Formula, Symmetry, System, Functional, Remark, Result, experiment
Ti3Mo, Immm, -, LAK, -, density of states within about 0.2 eV of the Fermi level 1.124 states/eV per atom; mean Fermi velocity 2.854 10⁵ m/s, -
Ti2Pd3, No. 63, -, PBEsol, -, density of states within about 0.2 eV of the Fermi level 0.810 states/eV per atom, -
Nb8Al, I4/mmm, on the lattice of Nb8In, WC, -, density of states within about 0.2 eV of the Fermi level 1.113 states/eV per atom, -
Rh8CuNi, No. 123, 4 GPa, r2SCAN, -, density of states within about 0.2 eV of the Fermi level 1.290 states/eV per atom, -
MgCeNi2P2, P-3m1, -, OFR2, -, density of states within about 0.2 eV of the Fermi level 0.596 states/eV per atom, -
Nb7Ru, No. 229, -, LDA, -, density of states within about 0.2 eV of the Fermi level 0.984 states/eV per atom, -
Ni2Au2In3Sn, No. 25, -, SOGGA, -, density of states within about 0.2 eV of the Fermi level 0.423 states/eV per atom, -
Pb2HfNbO6, No. 225, -, HSE06, -, density of states within about 0.2 eV of the Fermi level 0.406 states/eV per atom, -
NiV2MoO6, R3, -, BEEF-vdW, not the ground state, density of states within about 0.2 eV of the Fermi level 0.682 states/eV per atom; spin polarisation near the Fermi level 23.44 %; largest spin moment on one atom 1.283 μB, -
Hf6RhPb2, No. 189, "ε = +2% along [0001], all other strain components zero", r2SCAN, -, "density of states within about 0.2 eV of the Fermi level 0.749 states/eV per atom; uniaxial stress, positive in tension 2.892 GPa", -
HfCo2NiSi5, No. 156, "ε = +1.6% along [0001], all other strain components zero", SOGGA, -, "density of states within about 0.2 eV of the Fermi level 0.387 states/eV per atom; energy relative to the unstrained cell 2.531 meV/atom; uniaxial stress, positive in tension 4.006 GPa", -
In3AlN2Sb2, Cm, -, optB88-vdW, -, density of states within about 0.2 eV of the Fermi level 0.360 states/eV per atom, -
Ca2PtCuAl4, No. 38, -, HSEsol, -, density of states within about 0.2 eV of the Fermi level 0.338 states/eV per atom, -
ReSSe, No. 186, -, r2SCAN+rVV10, -, density of states within about 0.2 eV of the Fermi level 0.735 states/eV per atom, -
LaOs2, Fd-3m, on the lattice of UOs2, r2SCAN, -, density of states within about 0.2 eV of the Fermi level 1.081 states/eV per atom, -
Pt2PdFe3, P3m1, -, r2SCAN+rVV10, -, density of states within about 0.2 eV of the Fermi level 0.755 states/eV per atom; spin polarisation near the Fermi level -57.11 %; largest spin moment on one atom 3.257 μB, -
Pd5Au2Cu, I4/mmm, +2.25% uniaxial strain along [100], WC, -, density of states within about 0.2 eV of the Fermi level 1.105 states/eV per atom, -
MnPd2Sn, No. 225, -, PBEsol, -, density of states within about 0.2 eV of the Fermi level 0.463 states/eV per atom; mean Fermi velocity 6.410 10⁵ m/s; spin polarisation near the Fermi level -19.00 %; largest spin moment on one atom 3.839 μB; magnetocrystalline anisotropy (positive for an easy axis) 0.000 meV/atom; magnetocrystalline anisotropy per volume (positive for an easy axis) 0.000 MJ/m³, ordered moment = 4.2 μB (for Mn)
Au5Zn3, No. 123, under biaxial strain of +1% in the (001) plane, PBEsol, -, "density of states within about 0.2 eV of the Fermi level 0.233 states/eV per atom; energy relative to the unstrained cell 0.875 meV/atom; mean in-plane stress, positive in tension 1.108 GPa", -
HfN, P63/mmc, -2.25% uniaxial strain along [0001], r2SCAN+rVV10, -, "density of states within about 0.2 eV of the Fermi level 0.227 states/eV per atom; energy relative to the unstrained cell 10.35 meV/atom; uniaxial stress, positive in tension -13.10 GPa", -
InSb, No. 187, with the lattice vectors of InBi, WC, -, density of states within about 0.2 eV of the Fermi level 0.575 states/eV per atom; mean Fermi velocity 8.993 10⁵ m/s, -
Cr6GaP, No. 200, -, r2SCAN, -, density of states within about 0.2 eV of the Fermi level 0.626 states/eV per atom; shear modulus (Hill average) 151.8 GPa; Young's modulus (Hill average) 380.4 GPa; elastic constant C11 486.1 GPa; elastic constant C12 141.7 GPa; elastic constant C44 139.5 GPa, -
Pt3CoGe4, Pm, -, LDA, -, density of states within about 0.2 eV of the Fermi level 0.348 states/eV per atom, -
Pb2CaNAs, P4/mmm, -, HSE06, -, density of states within about 0.2 eV of the Fermi level 0.212 states/eV per atom, -